Simulation summary

B0.43Si0.32Ba0.25O1.54 glass; r2SCAN with HSE06's shift (remark: a learned potential made the glass); calculated Tauc gap 6.58 eV; refractive index at 633 nm 1.602
Bi0.66Al0.09Te0.25O1.62 glass; r2SCAN with HSE06's shift (remark: a learned potential made the glass); calculated Tauc gap 3.31 eV; refractive index at 633 nm 2.281
amorphous Si62Al30Y8 oxynitride with 25% N; r2SCAN+rVV10 (remark: a learned potential made the glass); density 2.992 g/cm³; Young's modulus 128 GPa; mean coordination of the cations 4.24; mean bond length 1.788 Å; formation energy -2.57 eV/atom
Pb0.5Ba0.35Bi0.15O1.07 glass; r2SCAN with HSE06's shift (remark: a learned potential made the glass); calculated Tauc gap 2.54 eV; refractive index at 633 nm 2.235
amorphous Mg38Si32Al30 oxide; r2SCAN with HSE06's shift (remark: a learned potential made the glass); calculated Tauc gap 5.66 eV; refractive index at 633 nm 1.613
S0.52Ag0.24Ge0.24 glass; r2SCAN+rVV10 (remark: a learned potential made the glass); density 4.517 g/cm³; Young's modulus 33.2 GPa; mean coordination 3.73; mean bond length 2.465 Å; formation energy -0.216 eV/atom
As0.5Te0.39In0.11 glass; r2SCAN+rVV10 (remark: a learned potential made the glass); density 5.419 g/cm³; Young's modulus 24.7 GPa; mean coordination 2.89; mean bond length 2.664 Å; formation energy 0.00657 eV/atom
amorphous Zr50Nb29Bi21 oxide; r2SCAN with HSE06's shift (remark: a learned potential made the glass); calculated Tauc gap 4.05 eV; refractive index at 633 nm 2.291
silicon-carbon-hydrogen glass (17 at.% Si, 54 at.% C and 29 at.% H, density 1.859 g/cm³); r2SCAN+rVV10 (remark: a learned potential made the glass); Young's modulus 101 GPa; mean coordination 3.44; mean bond length 1.709 Å; formation energy 0.221 eV/atom; pressure 0.72 GPa
Se-Si glass (10 at.% Si, balance Se); r²SCAN (remark: a learned potential made the glass); static dielectric constant 7.20
amorphous As40Ga10Te50; a learned potential; density 5.212 g/cm³; number density 31.16 atoms/nm³; mean coordination 2.715
amorphous Ti50Zr35Ta15 oxide; r2SCAN+rVV10 (remark: a learned potential made the glass); density 5.298 g/cm³; Young's modulus 128 GPa; mean coordination of the cations 6.07; mean bond length 2.025 Å; formation energy -3.37 eV/atom